r2SCAN meta-GGA predicts that AcNi2 intermetallic (space group P6/mmm) has a formation energy per atom of -0.21 eV/atom.

r2SCAN meta-GGA predicts that Ba2Rh2Si2Bi (space group I4/mmm) has a formation energy per atom of -0.94 eV/atom.

r²SCAN+rVV10 gives LB4 (space group P-1) a formation energy per atom of -2.58 eV/atom. As measured, Li2B4O7 (tetragonal, I41cd) has a formation enthalpy of -3374.4 kJ/mol (298 K).

r2SCAN meta-GGA gives RbCu2P (rubidium copper phosphide) (space group R-3m) a formation energy per atom of -0.20 eV/atom.